Computed values

- clean GaAs(001)-β2(2×4), neutral Ge atom on Ga's site, 2.55 nm² cell: HSE06-D3(BJ)//r2SCAN+rVV10 (remark: r2SCAN+rVV10 missed its lab check) E<sub>seg</sub>(L6→L2, threefold), negative for favourable segregation -0.76 eV